Task: estimate the TASK result for the oxygen vacancy with an added fluorine atom near the interface of SiO$_2$ deposited on GaN(1-100) (at a depth of 0.7 Å in amorphous SiO$_2$ from interface 1) (remark: one site in one model; the same calculation in HSE06 missed its lab check).
Answer: trap energy E$_T$ − E$_V$ for the +1/-1 transition, with respect to the GaN valence band 2.99 eV